Computed values

We ran r2SCAN on La5AgTe4 (C2/m) and found that its volume is 33.8 Å³ per atom.

When cubic Nb3Co3C (Fd-3m) is calculated with r2SCAN, the volume is 13.1 Å³ per atom.

We ran r2SCAN+U on trigonal MgGa8V7O24 (P-3m1) and found that its volume is 10.3 Å³ per atom.

When monoclinic AgSn11O24 (P2/m) is calculated with r2SCAN, the volume is 12.1 Å³ per atom.

We ran r2SCAN+rVV10 on rhombohedral TlBO3 (R-3c) and found that its volume is 11.4 Å³ per atom.

We ran r2SCAN on triclinic Bi7Zn16InV8O48 (P1) and found that its volume is 12.9 Å³ per atom.

When monoclinic Ba2Sr5Ca5 (C2/m) is calculated with r2SCAN, the volume is 52.3 Å³ per atom.

We ran r2SCAN on cubic Ta3Ga2C (P4132) and found that its volume is 14.5 Å³ per atom.